At the HSE06 level, WYO4 (Cmmm, no. 65) shows an energy of formation of -2.61 eV/atom.
At the PBEsol level, Ru3Pt (Pm-3m) shows a volume of 13.7 Å³/atom.
According to r2SCAN, Pb2SiGeC2 (P3m1, no. 156) has a density of states within about 0.4 eV of the Fermi level of 0.243 states/eV per atom and a highest zone-centre vibration of the computed cell of 670.5 cm⁻¹.
At the BEEF-vdW level, InZr2C (R3m, no. 160) (on the lattice of Nb2InC) shows a density of states within about 0.2 eV of the Fermi level of 0.339 states/eV per atom and a mean Fermi velocity of 4.543 10⁵ m/s.
According to r2SCAN, Fe2Si (P-3m1) (remark: doubtful) has a net moment of 0.67 μB/atom.
At the r2SCAN level, YLiTe2 (R-3m, no. 166) shows a hole mass (harmonic mean over directions) of 0.415 m_e.
At the r2SCAN level, Au3Cd2Si (R-3m, no. 166) (on the lattice of Cd2Ni3Si) shows a mean distance to the nearest neighbour of 2.452 Å and a mean distance from the Au site to its 12 nearest neighbours of 2.646 Å.
At the PET-OMAD-S (machine-learned potential) level, SnZn2In (Fm-3m, no. 225) shows an elastic constant C11 of 48.21 GPa, an elastic constant C12 of 57.00 GPa and an elastic constant C44 of 1.79 GPa.
According to SevenNet-0 (machine-learned potential), Na5KH4F2 (Cm, no. 8) has a bulk modulus of 21 GPa.
According to r2SCAN, LaY5N6 (C2/m, no. 12) (remark: doubtful) has a mean electron mass of 0.21 m_e.
At the PET-OMat-S (machine-learned potential) level, Al4BAs3Bi2 (R3m, no. 160) shows a bulk modulus of 54 GPa.
According to LDA, RuNb2 (I4/mmm, no. 139) has a lowest optical phonon at the zone centre (negative if imaginary) of 148.1 cm⁻¹.